First-principles data

r²SCAN run on AgAlSe2 (P6_3/mmc, no. 194) finished: mean electronic relative permittivity = 7.040, long-wavelength refractive index (mean over directions) = 2.653; vs expt.: AgAlSe2 (chalcopyrite, I-42d): refractive index = 2.47
r²SCAN run on Rb2NbSeBr5 (I4mm) finished: mean electronic relative permittivity = 3.855, long-wavelength refractive index (mean over directions) = 1.963
LDA+U run on SrMgTi2O6 (Fm-3m) finished: mean electronic relative permittivity = 5.755, long-wavelength refractive index (mean over directions) = 2.399, birefringence (extraordinary less ordinary index) = 0.000
PBEsol run on Mg2BiAsO6 (Cmcm, no. 63) finished: mean electronic relative permittivity = 3.721, long-wavelength refractive index (mean over directions) = 1.929
r²SCAN+D3(BJ)-ATM run on SnC (P3m1, no. 156), (0001)-plane biaxial strain: +0.8% (remark: doubtful) finished: mean electronic relative permittivity = 9.555, long-wavelength refractive index (mean over directions) = 3.091
r²SCAN+D3(BJ) run on c-In2O3, (111)-plane biaxial strain: +1.5% finished: mean electronic relative permittivity = 4.375, long-wavelength refractive index (mean over directions) = 2.092; vs expt.: unstrained In2O3 (Ia-3): electronic permittivity = 4.5, refractive index = 1.95 (at 1250 nm)
r²SCAN+D3(BJ) run on Y2B2O4SeS (Cm, no. 8) finished: mean electronic relative permittivity = 3.781, long-wavelength refractive index (mean over directions) = 1.944
r²SCAN run on Rb2Na3LiH6 (C2, no. 5) finished: mean electronic relative permittivity = 2.832, long-wavelength refractive index (mean over directions) = 1.683
EV93 run on Ca2MgSe3 (Immm) finished: mean electronic relative permittivity = 5.596, long-wavelength refractive index (mean over directions) = 2.366
r²SCAN run on ZrTiGe2O8 (Immm, no. 71) finished: mean electronic relative permittivity = 4.925, long-wavelength refractive index (mean over directions) = 2.219
PBEsol run on Al5As2Sb3 (Imm2, no. 44) (remark: doubtful) finished: mean electronic relative permittivity = 11.31, long-wavelength refractive index (mean over directions) = 3.363
PBEsol run on HgZn2S3 (R3m, no. 160) (remark: doubtful) finished: mean electronic relative permittivity = 7.471, mean lattice thermal conductivity at 300 K = 2.677 W/(m K), lattice thermal conductivity across the c axis at 300 K = 3.295 W/(m K), lattice thermal conductivity along the c axis at 300 K = 1.443 W/(m K), mean lattice thermal conductivity at 300 K with a single isotope of each element = 2.764 W/(m K), long-wavelength refractive index (mean over directions) = 2.733